{"compound": "SrPtIn", "space_group": "P213", "system": "(001) surface, 10.5 Å film", "method": "GGA-PBEsol", "near-Fermi-level density of states (DOS, window half-width ≈ 0.2 eV) [states/eV per atom]": 0.494}